Computed values

Q: What does PBEsol give for Cs4CrTe4 [I-42m]?
A: The heat of formation is -0.71 eV/atom.

Task: estimate the HSE06 result for HfCr3C2N2 [P-1].
Answer: V/N 9.1 Å3/atom

Task: estimate the HSEsol+SOC result for the (110) surface of MgTaRh2 [P4/mmm] (8.6 Å film).
Answer: calculated band-gap energy 0.00 eV

Task: estimate the r²SCAN result for Zn substituting for In (site 1 of 2) in In2Al5As7 [R3m] (1 in 6).
Answer: cell length a 4.072 Å, unit-cell parameter c 70.42 Å, avg. dopant–NN distance (4 neighbors) 2.439 Å and atomic volume change ΔΩ/Ω0 -1.297 %

Task: estimate the r²SCAN result for La3Co3Sb [P63/m] (remark: doubtful: the cells may differ in a second way, such as a distortion that only some of them made, so their differences needn't come from the stated change).
Answer: cell length a 9.573 Å and unit-cell parameter c 4.370 Å

Q: What does r²SCAN give for the (101) surface plane of CsRu2As2 [I4/mmm] (11.6 Å thin film)?
A: The calculated band-gap energy is 0.00 eV.

Q: What does r²SCAN give for the (010) surface plane of Co5PdNi6 [Cmmm] (15.7 Å thin film)?
A: The electron work function is 4.60 eV.

Task: estimate the r²SCAN result for the neutral O interstitial (O_i) in Ba2ZnN2 [I4/mmm] (25-atom supercell).
Answer: calculated largest energy gap near the Fermi level 0.553 eV and calculated energy of the lowest unoccupied state relative to the highest occupied state 0.000 eV

Task: estimate the r²SCAN result for Hf3Ge2 [P4/mbm].
Answer: density of electronic states g(E) within roughly 0.4 eV on either side of the Fermi level 0.603 states/eV per atom

Task: estimate the N12-SX result for Co substituting for Rh in RhAs3 [Im-3] (1 in 8).
Answer: calculated largest energy gap near the Fermi level 0.269 eV and calculated energy of the lowest unoccupied state relative to the highest occupied state 0.269 eV

Q: What does HSE06 give for a neutral Mg-on-La antisite (MgLa) in MgLaNO [Pca21] (32-atom supercell)?
A: The calculated largest energy gap near the Fermi level is 2.182 eV, the calculated energy of the lowest unoccupied state relative to the highest occupied state is 0.000 eV and the largest on-site spin moment is 0.250 μ_B.

Q: What does PBEsol give for a neutral native Sn interstitial (Sn_i) in K2TaSnO6 [Fm-3m] (30-atom supercell)?
A: The density of electronic states g(E) within roughly 0.4 eV on either side of the Fermi level is 0.088 states/eV per atom.

Q: What does HSE06 give for the (101) surface plane of L10 AuCu (6.6 Å thin film)?
A: The calculated band-gap energy is 0.00 eV.

Task: estimate the HSE06 result for a film with its surfaces parallel to the (100) planes of W2RuNi (~8 Å thick ({110} of the parent tetragonal lattice), outermost Ni replaced by Co).
Answer: electron work function 4.68 eV

Q: What does r²SCAN give for a neutral Fe-on-Ir antisite (FeIr) (next to 2 Fe, 8 Ir and 2 Mo) in MoFeIr6 [P4/mmm] (32-atom supercell, referenced to the pure elements) (remark: not the ground state)?
A: The ΔEf is 0.40 eV.

Q: What does r2SCAN+SOC give for the (001) surface plane of MgIn8 [I4/mmm] (4.9 Å thin film)?
A: The electron work function is 4.27 eV.